r2SCAN meta-GGA run on Y5Sc [Amm2] finished: magnetic polarization J = 0.24 T, spin polarisation P(E_F) = -6 %